First-principles data

Task: estimate the r2SCAN result for HfPdSi (Pnma).
Answer: ΔEf -0.99 eV per atom